Simulation summary

When BCN in Amm2, no. 38 (gap: HSE06, wavelength: 589, thickness: 500) is calculated with an independent-particle absorption spectrum (r2SCAN, shifted to HSE06's gap), the calculated height of the onset of absorption above the band gap is 0.00 eV, the spread of the onset of absorption between polarisations is 0.12 eV and the limiting solar efficiency of a film 500 nm thick is 32.4 %.